Simulation summary

Ba$_7$Be$_2$O$_6$Te$_3$ (R$\bar{3}$m, no. 166), gap: HSE06, wavelength: 589, thickness: 500
functional: r2SCAN with spin-orbit coupling, by independent particles and with the shift to HSE06's gap, at long wavelengths
independent-particle refractive index with SOC in the long-wavelength limit: 2.06
Δn(ω→0) (IPA+SOC): 0.030

orthorhombic Bi2Se3 (Pnma), gap: G0W0, wavelength: 589, thickness: 500
functional: r2SCAN with spin-orbit coupling, by independent particles and with the shift to G0W0's gap, at long wavelengths
independent-particle refractive index with SOC in the long-wavelength limit: 4.17
Δn(ω→0) (IPA+SOC): 0.613

Cs2SBr4 (P4/mmm), gap: HSE06, wavelength: 589, thickness: 500
functional: r2SCAN with spin-orbit coupling, by independent particles and with the shift to HSE06's gap, at long wavelengths
independent-particle refractive index with SOC in the long-wavelength limit: 1.94
Δn(ω→0) (IPA+SOC): 0.479

Br$_4$KSb (Pnna, no. 52), gap: HSE06, wavelength: 589, thickness: 500
functional: r2SCAN with spin-orbit coupling, by independent particles and with the shift to HSE06's gap, at long wavelengths
independent-particle refractive index with SOC in the long-wavelength limit: 2.09
Δn(ω→0) (IPA+SOC): 0.078

RbKBr6 (P2/m), gap: HSE06, wavelength: 589, thickness: 500
functional: r2SCAN with spin-orbit coupling, by independent particles and with the shift to HSE06's gap, at long wavelengths
independent-particle refractive index with SOC in the long-wavelength limit: 1.97
Δn(ω→0) (IPA+SOC): 0.570